Computed values

## SrPtZn2 in Pnma
DFT-r2SCAN results
average QTAIM atomic volume of Sr: 19.0 Å³
average QTAIM atomic volume of Pt: 27.2 Å³
average QTAIM atomic volume of Zn: 17.7 Å³